{"formula": "cadmium cyanamide", "sg": "#166", "case": "(11-20) slab, 5.3 Å slab", "xc": "r²SCAN+D3(BJ)", "surface energy [J/m²]": 0.72}
{"formula": "Fr2AgSbCl6", "sg": "Fm-3m", "case": "neutral O interstitial, 30-atom cell", "xc": "PBEsol", "net spin moment of the cell [μB]": 2, "largest spin moment on one atom [μB]": 1.508}
{"formula": "Ag2In2GeSe6", "sg": "#9", "case": "vanadium substituting for germanium, substitution level 1/4", "xc": "HSE06", "calculated widest gap near the Fermi level [eV]": 1.467, "calculated gap between filled and empty levels [eV]": 1.467, "net spin moment of the cell [μB]": 1, "largest spin moment on one atom [μB]": 1.096, "lab value": "undoped Ag2In2GeSe6 (Cc): optical gap 1.59 eV (single crystal, 200 K)"}
{"formula": "MoBiF6", "sg": "#148", "case": "(10-10) slab, 4.9 Å slab", "xc": "r2SCAN", "surface energy [J/m²]": 0.29}
{"formula": "zinc-blende beryllium sulfide", "case": "Sb_S defect, substitution level 1/27", "xc": "r2SCAN", "net spin moment of the cell [μB]": 1, "largest spin moment on one atom [μB]": 0.204}
{"formula": "BiSbTe3", "sg": "#11", "case": "2D form, 2 ML", "xc": "r²SCAN+D3(BJ)", "ionization potential [eV]": 5.05}
{"formula": "LaAgF4", "sg": "#123", "case": "(101) slab, 6.6 Å slab", "xc": "HSE06", "calculated band gap [eV]": 4.93}
{"formula": "Ca3Mg2Al", "sg": "#65", "case": "neutral v_Al defect, 36-atom supercell", "xc": "r²SCAN+D3(BJ)-ATM", "density of states within about 0.4 eV of the Fermi level [states/eV per atom]": 0.659}
{"formula": "ordered Cd0.75Zn0.25S", "sg": "#38", "case": "neutral Zn_Cd defect (site 1 of 2), 32-atom supercell", "xc": "HISS", "calculated widest gap near the Fermi level [eV]": 2.716, "calculated gap between filled and empty levels [eV]": 2.716}
{"formula": "La2Ru5Si4", "sg": "#69", "case": "neutral H_i defect, 33-atom supercell, referenced to the pure elements", "xc": "r²SCAN+SOC", "remark": "doubtful: it includes the strain energy of another functional's geometry", "formation energy [eV]": -0.49}
{"formula": "HgGa2Se2", "sg": "#12", "case": "(010) slab, 3.7 Å slab", "xc": "r2SCAN", "electron affinity [eV]": 3.75}
{"formula": "ScZn3InO6", "sg": "#160", "case": "Au_Zn defect (site 3 of 3), substitution level 1/9", "xc": "LDA", "net spin moment of the cell [μB]": 0.996, "largest spin moment on one atom [μB]": 0.418}
{"formula": "Ti4Ir2Co", "sg": "#166", "case": "(0001) slab, 13.8 Å slab", "xc": "PBEsol", "work function [eV]": 3.05}
{"formula": "RbFeS2", "sg": "#15", "case": "(001) slab, 9.5 Å slab", "xc": "PBEsol", "mean distance to the nearest neighbour [Å]": 2.402, "distance between the film's outermost nuclei [Å]": 9.285, "shortest distance between two atoms [Å]": 2.054}
{"formula": "YZnSbO", "sg": "#129", "case": "neutral v_Sb defect, 32-atom supercell", "xc": "r2SCAN", "remark": "doubtful", "net spin moment of the cell [μB]": 0.480, "largest spin moment on one atom [μB]": 0.047}
{"formula": "Cu4As", "sg": "I4/m", "case": "(110) surface, 12.3 Å film", "xc": "HSEsol", "calculated band gap [eV]": 0.00}